DFT results

| Crystal | Case | Functional | Remark | Baseline mean ICOHP per surviving Ag–Ag back bond, prior to modification, surface Ag that goes on to bond 2 added I [eV] | Post-modification mean ICOHP of surviving Ag-Ag back bonds at surface Ag bonded to 2 added I [eV] |
|---|---|---|---|---|---|
| initially bare Ag(111), after adsorbing 6.9 I per nm² | 0.86 nm² cell | r²SCAN+rVV10 | a rebuilt layer, which a real surface needn't reach; from a provisional projection | -0.62 | -0.60 |